DFT results

With r²SCAN, we obtain for C54 TiGe2 (Fddd, No. 70) a product of λ and the phonons' mean square energy in r2SCAN, with any correction for spin-orbit coupling of 165 meV² and a logarithmic mean energy of the phonons that couple of 20.4 meV. With r²SCAN, we obtain for CaCuAs2 (Pnma) a volume of 19.9 Å³/atom.